* bare Co(0001) slab, Co atom (in C5H5Co; bonded to 5 C, and to 3 Co of the surface) of the adsorbed product of the step Co(C5H5)(CO)* → Co(C5H5)* + CO* (earlier: CoCp(CO)2 dissociates at its bond to CO), coverage 1.19 per nm²: RPBE ΔSCF on r2SCAN+rVV10 geometries (remark: not checked against measurements; the product may have lower forms; about the mean of a spin-split line; less sure for a transition metal in a compound) core-level Co 2p3/2 binding-energy shift (relative to Co bonded to 7 C in gaseous CoCp(CO)2, after adding the adsorbate-free surface's work function) -3.30 eV
* bare Mo(110) slab, Co atom (in C5H5Co; bonded to 5 C, and to 4 Mo of the surface) of the adsorbed product of the step CoCp2 → Co(C5H5)* + C5H5*, coverage 0.89 per nm²: PBEsol ΔSCF on r2SCAN+rVV10 geometries (remark: not checked against measurements; the product may have lower forms; less sure for a transition metal in a compound) core-level Co 2p3/2 binding-energy shift (relative to Co bonded to 7 C in gaseous CoCp(CO)2, after adding the adsorbate-free surface's work function) -3.06 eV
* CoSi2(111) without adsorbates, its outer trilayer consisting of one Co plane between two Si planes, surface Co atom (bonded to 7 Si, and to I of the adsorbate; 0.5 Å below the adsorbate-free surface's top heavy atom; one of 3 alike) beside intact adsorbed SiI4, coverage 0.91 per nm²: PBEsol ΔSCF on r2SCAN+rVV10 geometries (remark: its lab check passed, but had no case like this; at best metastable, as a reacted form is lower) Co 2p3/2 CLS relative to the substrate component -0.25 eV
* α-cristobalite SiO2(101) surface with 4.9 single silanol groups per nm², Co atom (in CoHS; bonded to S, and to 2 O of the surface) of the adsorbed product of the step O-Co(C5H5)* + H2S → O-Co(SH)* + CpH (earlier: CoCp2 binds at O-H and loses Cp as CpH), coverage 0.61 per nm²: HSE06 ΔSCF on r2SCAN+rVV10 geometries (remark: not checked against measurements; the product may have lower forms; less sure, as electrons probably drifted into a level that the hole pulls down; about the mean of a spin-split line; functionals disagree widely; less sure for a transition metal in a compound) Co 2p3/2 core-level shift relative to Co bonded to 7 C in gas-phase CpCo(CO)2 1.48 eV
* Ir(111)-(2×2) with 0.25 ML of O in fcc sites, Co atom (bonded to 3 C and N, and to 2 Ir of the surface) of intact adsorbed Co(CO)3(NO), coverage 0.98 per nm²: PBEsol ΔSCF on r2SCAN+rVV10 geometries (remark: not checked against measurements; partly dissociated, with a bond stretched by over 18%; at best metastable, as a reacted form is lower; less sure for a transition metal in a compound) ΔBE(Co 2p3/2) vs. Co bonded to N and 3 C in Co(CO)3(NO)(g) (adsorbate-free surface work function added) -2.47 eV